[HSE06] Hf4Se5S3, two-dimensional crystal (remark: doubtful: it includes the strain energy of another functional's geometry): energy of mixing from HfS2 and HfSe2 as such sheets = 1.891 meV/atom
[PBE] HfSeS, sheet: energy of mixing from HfS2 and HfSe2 as such sheets = 2.265 meV/atom
[optB88-vdW] Hf2SeS3, two-dimensional crystal (remark: doubtful: it includes the strain energy of another functional's geometry): energy of mixing from HfS2 and HfSe2 as such sheets = 0.642 meV/atom
[TPSS] Hf2Se3S, two-dimensional crystal (remark: doubtful: it includes the strain energy of another functional's geometry): energy of mixing from HfS2 and HfSe2 as such sheets = 0.458 meV/atom